DFT results

clean Ru(0001), surface Ru atom (bonded to 9 Ru, and to 2 C of the adsorbate; 0.1 Å above the adsorbate-free surface's top heavy atom) beside intact adsorbed 2,2,6,6-tetramethyl-3,5-heptanedione (enol), surface concentration Γ = 0.63 nm⁻² | r2SCAN on r2SCAN+rVV10 geometries | net Bader charge of the ruthenium atom in the ground state: 0.08 e | Bader charge on core-ionised Ru, counting the hole's positive charge: -0.22 e
OsAl in Pm-3m, Ru migration by the vacancy mechanism, on Os's site, paired with a vacancy of Os | r²SCAN | Q_Bader(Ru), lowest-energy state: -2.00 e | local magnetic moment on Ru in the most stable configuration: 0 μB | relaxation volume in the lowest-energy state: -2.2 Å^3 | shortest Ru–Al interatomic distance in the most stable configuration: 2.58 Å | shortest Ru–Os interatomic distance in the most stable configuration: 2.99 Å
an extra Ru atom in amorphous As2Se3, charge +1, mean over cells' lowest sites | r²SCAN (remark: a learned potential made the glass; the guest binds to a flaw of the glass in some cells) | Q_B(Ru): 0.35 e | total magnetization: 1 μB
AuAl2 in Fm-3m, Ru migration by the vacancy mechanism, on Al's site, paired with a vacancy of Al | r²SCAN | net Bader charge of the Ru atom in the transition state: -0.23 e | local magnetic moment on Ru in the transition state: 0.56 μB | V_rel (saddle point): -0.8 Å^3 | minimum Ru-Au distance at the transition state: 2.64 Å | minimum Ru-Al distance at the transition state: 2.83 Å
Ag in Fm-3m, ruthenium diffusing by the vacancy mechanism, substituting for Ag, as a complex with a vacant Ag site | r²SCAN | net Bader charge of the Ru atom in the transition state: 0.14 e | local magnetic moment on Ru in the transition state: 2.05 μB | V_rel (saddle point): -4.6 Å^3 | minimum Ru-Ag distance at the transition state: 2.68 Å
Ta4N5 in I4/m, ruthenium dopant on a nitrogen site (Ru_N), energetically preferred site among the inequivalent ones | r²SCAN | net Bader charge of ruthenium: -0.71 e | Ru site moment, m(Ru): 0 μB | trace of the relaxation volume tensor: 7.0 Å^3 | shortest ruthenium-nitrogen distance: 2.44 Å | shortest ruthenium-tantalum distance: 2.50 Å
bare (110) face of InP, Ru atom (in O3Ru; bonded to 3 O, and to In of the surface) of reacted RuO4 (split into O3Ru (on In and P) and O (on In and P)), surface concentration Γ = 0.68 nm⁻² | r2SCAN on r2SCAN+rVV10 geometries (remark: other products may be lower) | net Bader charge of the ruthenium atom in the ground state: 0.92 e